First-principles data

compound & symmetry & theory & result \\
\hline
monoclinic TiTe$_{5}$ & Cm & r2SCAN+rVV10 & in-plane effective electron mass m*$_{e}$,∥ 0.17 m₀; electron DOS effective mass 0.35 m₀; electron effective density of states (Nc) at 300 K 5.1e+18 cm⁻³; energy separation to the next conduction band 0.54 eV; valence-band hole effective mass 0.28 m₀; in-plane hole effective mass 0.19 m₀ \\
monoclinic Co$_{2}$SnGe & P2$_{1}$/c & r²SCAN & ħω_p (intraband, unscreened) 3.07 eV; lowest bare plasma energy over all polarisations 2.15 eV; lowest bulk plasmon energy 17.89 eV; solar absorptivity of the opaque material 49 %; VLT (10 nm film) 31 %; hyperbolic spectral bandwidth Δ(ħω) 0.00 eV \\
rhombohedral Y$_{6}$Se$_{3}$S$_{2}$ & R$\bar{3}$m & r2SCAN+rVV10 & average Bader volume per Y atom 19.4 Å³; average Bader volume per Se atom 30.7 Å³; average Bader volume per S atom 27.3 Å³ \\
tetragonal Pd$_{7}$Ge$_{2}$Te & I4/mmm & r²SCAN & formation enthalpy -0.39 eV per atom \\
CaRu2GaC & Cmcm & r²SCAN & mean Bader charge on calcium atoms 1.44 e; mean Bader charge on ruthenium atoms -0.27 e; mean Bader charge on gallium atoms 0.04 e; mean Bader charge on carbon atoms -0.94 e \\
tetragonal Sc$_{2}$Ru$_{5}$SnB$_{2}$ & P4/mbm & r²SCAN & imaginary dielectric function ε$_{2}$ (interband only) at 0.5 eV 76; imaginary dielectric function ε$_{2}$ (interband only) at 0.75 eV 49; imaginary dielectric function ε$_{2}$ (interband only) at 1 eV 30; imaginary dielectric function ε$_{2}$ (interband only) at 1.25 eV 19; imaginary dielectric function ε$_{2}$ (interband only) at 1.5 eV 14; imaginary dielectric function ε$_{2}$ (interband only) at 2 eV 11 \\
hexagonal Sc$_{3}$IrIn$_{3}$Ge$_{2}$ & P$\bar{6}$2m & r²SCAN & bulk modulus B$_{0}$ 99 GPa \\
MgPd2Sn & Fm-3m & r²SCAN & electronic density of states at the Fermi level N(E$_{F}$) 0.33 per eV per atom \\
orthorhombic SrZnOS & Pnma & r²SCAN & calculated band-gap energy 3.09 eV \\
tetragonal Ni$_{2}$GaAl$_{3}$ & P$\bar{4}$m2 & r²SCAN & optical reflectivity R at 450 nm 38 %; optical reflectivity R at 550 nm 50 %; optical reflectivity R at 633 nm 68 %; optical reflectivity R at 650 nm 72 % \\
Fe3Pd6Cu2 & C2/m & r²SCAN & magnetic moment 1.04 Bohr magnetons per atom \\
Na2PdH2 & I4/mmm & r²SCAN & elastic stiffness constant C$_{11}$ 48.0 GPa; elastic stiffness constant C$_{12}$ 23.5 GPa; elastic stiffness constant C$_{13}$ 14.6 GPa; elastic stiffness constant C$_{33}$ 73.6 GPa; elastic stiffness constant C$_{44}$ 20.5 GPa; elastic stiffness constant C$_{66}$ 23.6 GPa \\